Computed values

Within PBEsol, Fe3Co5Pt [Imm2] is found to have a density of states within about 0.4 eV of the Fermi level of 1.213 states/eV per atom, a spin polarisation near the Fermi level of -37.87 % and a largest spin moment on one atom of 2.549 μB.
FeRh₄ZnPb₂ intermetallic [P4/mmm] was studied in PBEsol, where its density of states within about 0.4 eV of the Fermi level equals 0.693 states/eV per atom, its spin polarisation near the Fermi level equals -52.82 % and its largest spin moment on one atom equals 3.173 μB.
Within HSE06, a S_{O} center (site 2 of 3) in Sr₂Cu₃O₅ (strontium copper oxide) [Cmmm] (1/20 substitution) is found to have a density of states within about 0.4 eV of the Fermi level of 0.169 states/eV per atom.
Within TM, a Na_{Cr} center in C15 Cr₂Ta (1/16 substitution) is found to have a density of states within about 0.4 eV of the Fermi level of 0.806 states/eV per atom.
Within HSE06, a Te_{Cu} center in rhombohedral perovskite CuLaO₃ (1/8 substitution) is found to have a density of states within about 0.4 eV of the Fermi level of 0.108 states/eV per atom.
A neutral Au_{Ca} center in BaCaAu₂ intermetallic [Fm3̄m] (supercell of 32 atoms) was studied in PBEsol, where its density of states within about 0.4 eV of the Fermi level equals 0.580 states/eV per atom.
MoPt₂Cu intermetallic [P4/mmm] was studied in r2SCAN, where its density of states within about 0.4 eV of the Fermi level equals 0.577 states/eV per atom.
Within r²SCAN+SOC, an As_{P} center in Pd₅CdP (palladium cadmium phosphide) [P4/mmm] (1/4 substitution) is found to have a density of states within about 0.4 eV of the Fermi level of 0.375 states/eV per atom.
Within HSE06, Cu substituting for Pt in YbPt2 [Fd-3m] (1 in 16) is found to have a density of states within about 0.4 eV of the Fermi level of 0.535 states/eV per atom.
Within HSE06, LaRuSn intermetallic [C2/m] is found to have a density of states within about 0.4 eV of the Fermi level of 0.336 states/eV per atom.
Within BEEF-vdW, a Ga_{Ta} center (site 3 of 3) in 4H(a)-TaSe₂ (1/12 substitution) is found to have a density of states within about 0.4 eV of the Fermi level of 0.606 states/eV per atom.
Within HSE06, a W_{Mo} center (site 2 of 4) in Mo₄Ti₄C₃N₅ [P3m1] (8.33% W substitution) is found to have a density of states within about 0.4 eV of the Fermi level of 0.360 states/eV per atom.
A Sc_{Nb} center (site 3 of 3) in Nb₃WS₈ (niobium tungsten sulfide) [Cm] (1/12 substitution) was studied in HSEsol, where its density of states within about 0.4 eV of the Fermi level equals 0.372 states/eV per atom.
Within r²SCAN+D3(BJ), a vanadium-for-Ti substitution in MoTiSSe₃ [P6̄m2] (1/6 substitution) is found to have a density of states within about 0.4 eV of the Fermi level of 0.294 states/eV per atom, a spin polarisation near the Fermi level of 22.79 %, a net spin moment of the cell of 1.194 μB and a largest spin moment on one atom of 1.002 μB.
Within PBEsol, a neutral V_{Ni} center in MnFe₅CoNi intermetallic [Immm] (supercell of 32 atoms) is found to have a density of states within about 0.4 eV of the Fermi level of 1.149 states/eV per atom, a spin polarisation near the Fermi level of 5.58 %, a net spin moment of the cell of 63.62 μB and a largest spin moment on one atom of 2.510 μB.
Within HSEsol, Pt₄NiCuAl₉ intermetallic [Cm] is found to have a density of states within about 0.4 eV of the Fermi level of 0.372 states/eV per atom.